First-principles data

crystal  space group  functional  result
CsSi2BO6  I41/acd  r²SCAN  theoretical least direct gap 6.05 eV
Ba2Ga2Ge  C2/m  r²SCAN  nearest neighbours (Ga–Ga) 2.45 Å; nearest neighbours (Ga–Ge) 2.55 Å; nearest neighbours (Ba–Ga) 3.46 Å; nearest neighbours (Ba–Ge) 3.49 Å
C12H20CuN12Na2O18  P-1  r²SCAN+rVV10  theoretical least direct gap 2.94 eV
NbBa2SbO6  Pmmn  r²SCAN  distance to the next valence band 0.31 eV